DFT results

Crystal; Space group; Method; Calculated minimum direct band gap [eV]
Mg2CdSe2Te; Cmc21, no. 36; DSH; 3.388